Compound & Method & Result \\
\hline
CdSe (110) [F4̄3m]/Al₂O₃ (100) [C2/m] heterojunction & r2SCAN+rVV10 with HSE06 band edges & band offset VBM(CdSe) − VBM(Al₂O₃) 1.75 eV; band offset CBM(CdSe) − CBM(Al₂O₃) -3.50 eV \\
Ba₂ZnN₂ (001) [I4/mmm]/BaTiO₃ (100) [P4mm] heterojunction, fit 4 & r2SCAN+rVV10 with HSE06 band edges & band offset VBM(Ba₂ZnN₂) − VBM(BaTiO₃) 2.85 eV; band offset CBM(Ba₂ZnN₂) − CBM(BaTiO₃) 0.750 eV \\
I4/mcm SrS2(112) on F-43m GaAs(100) & r2SCAN+rVV10 with HSE06 band edges & band offset VBM(SrS₂) − VBM(GaAs) -0.788 eV; band offset CBM(SrS₂) − CBM(GaAs) 0.282 eV \\
R-3m CdCN2(01-12) on I-4 Cu2ZnSnS4(100) & r2SCAN+rVV10 with HSE06 band edges & band offset VBM(CdCN₂) − VBM(Cu₂ZnSnS₄) -0.970 eV; band offset CBM(CdCN₂) − CBM(Cu₂ZnSnS₄) 1.30 eV \\